Simulation summary

GGA-PBEsol gives a neutral Co self-interstitial (Co_i) in YbCoIn5 (P4/mmm, tetragonal) (calculated in a cell of 28 atoms) (remark: doubtful) a net spin moment of the cell of 0.856 μB.

HSE predicts that a neutral In-on-Sc antisite (InSc) (site 1 of 3) in Sc2InN3 (P2/m, monoclinic) (calculated in a cell of 24 atoms) has a computed widest gap near the Fermi level of 2.457 eV and a computed gap between filled and empty levels of 2.457 eV.